Computed values

monoclinic Cs₂BaZn₂Se₃S (Cm, No. 8) by hybrid DFT (HSE06) -> average distance from the Ba site to its 10 nearest neighbors 3.450 Å